| Compound | System | Theory | Remark | Result |
|---|---|---|---|---|
| Rh substituting for one Ti atom in the first layer of the Ti(0001) surface | - | BEEF-vdW on rescaled rev-vdW-DF2 geometries | the same calculation in rev-vdW-DF2 missed its lab check on pure metals; magnetic, but relaxed without spin | substitution energy (Rh taken from solid Rh, Ti returned to solid Ti) -1.53 eV; segregation energy (from the like site 4.5 Å deep, negative if this site is favored) -0.52 eV |
| gas-phase WO(CH₃)₂F₂···Al(CH₃)₃ adduct formed prior to ligand exchange to WO(CH₃)₃F and Al(CH₃)₂F | spin-zero state | PBE0-D3(BJ)//ωB97X-D3(BJ) | not checked against measurements | enthalpy at 298 K relative to the separated reactants -55.2 kJ/mol |
| fluorosilicate glass (SiOF) with 7% F (modelled as Si36F8O68) | reaction Si-F + H2S → Si-SH + HF of one molecule with one Si-F bond, at one 1.58 Å bond picked for a low transition state, with the attacked Si bonded to 1 F and 3 O, and the leaving F to 1 Si, with the molecule beside it, before it reacts | r2SCAN+rVV10 | the glass is a bond-switching model | distance from the attacked Si to the leaving F 1.59 Å; distance from the attacked Si to the molecule's S 5.00 Å; distance from the molecule's S to the transferred H 1.34 Å; distance from the leaving F to the transferred H 2.46 Å |
| zinc-blende ZnS(110) surface at a H₂S coverage of one per top Zn, with one third of the H₂S present as SH + H | reaction S-H* + SiMe3(NMe2) → S-SiMe3* + HNMe2 (first ligand exchange), 1.22 nm² supercell | HSE06-D3(BJ)//r2SCAN+rVV10 | r2SCAN+rVV10 missed its lab check on barriers; a barrierless path may exist; a higher saddle may lie on the way; a lower path may exist; the reference surface relaxed to a lower form; the saddle covers only a later part of the step; the saddle covers only part of the step | reverse barrier (from the adsorbed products) 1.10 eV |